half-Heusler YPdSb (F-43m) by r²SCAN => mean Bader charge (Y) 1.74 e, mean Bader charge (Pd) -1.05 e, mean Bader charge (Sb) -0.69 e
SrCa<sub>2</sub>Mg<sub>9</sub> (R-3m) by r²SCAN => colour CIELAB (L*) 88, colour CIELAB (a*) 0.00, colour CIELAB (b*) 0.00, colour CIELAB (C*) 0.00
Ni6RhZn (Fmmm) by r²SCAN => site moments (Rh) 0.62 μB, site moments (Zn) -0.04 μB
HoCr<sub>2</sub>Al<sub>20</sub> (Fd-3m) by r²SCAN (remark: 4f moments left out) => log moment slope with log volume 3.09, hydrostatic bulk modulus 93.8 GPa